Task: estimate the PBE result for CuZnS2 (space group P-4m2) (+2% biaxial strain in the (110) plane).
Answer: lattice constant a 3.719 angstrom, unit cell dimension c 5.551 angstrom, crystallographic density D$_{x}$ 4.181 g/cm^3, mean nearest-neighbour (NN) spacing 2.307 angstrom, shortest Cu–neighbor distance in the first coordination shell 2.294 angstrom and maximum distance from Cu to its first-shell neighbors 2.294 angstrom

Experiment gives unstrained Al2O3 (α, R-3c) a band gap of 8.8 eV (300 K).
Task: estimate the LAK result for alpha-Al2O3 (space group R-3c) (-1.2% biaxial strain in the (0001) plane).
Answer: computed smallest direct gap 7.371 eV

Q: What does PBEsol give for rock-salt ScN (space group Fm-3m) (+3% biaxial strain in the (001) plane)?
A: The strain energy per atom is 26.30 meV per atom and the mean in-plane stress σ$_{∥}$ (positive = tensile) is 11.88 GPa.

Task: estimate the PBEsol result for TaNbCN (space group R3m).
Answer: DOS within ~0.2 eV of E$_{F}$ 0.299 states/eV per atom and average electron speed at the Fermi level 7.788 10⁵ m/s

Task: estimate the PET-OMat-S (machine-learned potential) result for MgMn2Se3 (space group Cmcm) (remark: without LO-TO splitting).
Answer: top zone-centre optical mode 320 cm-1

Task: estimate the PBEsol result for ordered Si$_{0.5}$Ge$_{0.5}$ (space group P$\bar{6}$m2).
Answer: c$_{33}$ 178.8 GPa, c$_{44}$ 46.20 GPa, polycrystalline Poisson's ratio ν (Hill average) 0.235, empirically estimated Vickers hardness 7.919 GPa, aggregate compressional wave velocity V$_{P}$ 6.209 km/s and isotropic aggregate V$_{S}$ 3.654 km/s

Task: estimate the LDA result for a 2D sheet of NbWS$_{2}$Se$_{2}$ (under an in-plane biaxial strain of +1.5%) (remark: doubtful).
Answer: electron work function 6.06 eV

Q: What does PBEsol give for ordered Mg$_{0.75}$Zn$_{0.25}$Se (space group P3m1)?
A: The computed bandgap energy is 1.96 eV.

Q: What does r²SCAN+D3(BJ)-ATM give for Ga$_{6}$PAs$_{3}$Sb$_{2}$ (space group Cm) (at the lattice parameters of In$_{6}$PAs$_{3}$Sb$_{2}$)?
A: The DOS within ~0.4 eV of E$_{F}$ is 0.382 states/eV per atom.

Task: estimate the PBE result for LaCo$_{4}$B$_{4}$ (space group P4$_{2}$/n).
Answer: enthalpy of formation -0.45 eV/atom

Q: What does WC give for cubic CsPbBr3 (space group Pm-3m) (remark: doubtful: it includes the strain energy of another functional's geometry)?
A: The enthalpy of formation is -1.38 eV/atom.

Q: What does HSE06 give for a sheet of InGaS2 (remark: doubtful)?
A: The electron affinity is 4.00 eV.